Computed values

With LDA on rescaled PBEsol geometries, we obtain for a (303̄4)-oriented surface of Co (P6₃/mmc) (miscut from (101̄1), no reconstruction, short first interlayer spacing on the terrace, lowest-energy step-edge termination (PBEsol), minimum coordination number 7 at Co) (remark: not checked against measurements) a work function φ of 5.11 eV. In the lab, Co (phase not stated) shows a work function of 5 eV (clean surface in vacuum).